Computed values

P on Si's site near the interface of nitrided SiO2 on the polar faces of 4H-SiC, 3.3 Å into the 4H-SiC from interface 1, the Si face, (0001), of 4H-SiC against nitrided SiO2
functional: HSE06
remark: one site in one model; one charge is only metastable; this method missed its lab check
(+1/0) charge transition level above the VBM of 4H-SiC: 3.17 eV